| formula | space group | functional | calculated band gap [eV] |
|---|---|---|---|
| ferruccite (NaBF₄) | - | HSE06@PBE | 10.35 |
| Ni₂InBi | P4mm, No. 99 | HSE06 hybrid DFT | 0.00 |
| ordered CdSe₀.₂₅Te₀.₇₅ | P3m1, No. 156 | HSE06 hybrid DFT | 1.20 |
| InAl₃As₂P₂ | P3m1, No. 156 | rMS-RPBEl | 1.82 |
| IrTeBr | P3m1, No. 156 | vdW-DF2 | 1.03 |
| Cs3GeSb3 | Cm | r2SCAN meta-GGA | 0.20 |
| Ga2PN | Amm2 | HSE06 hybrid DFT | 0.83 |
| PbNi₂F₆ | P-31m, No. 162 | HSE06 hybrid DFT | 5.42 |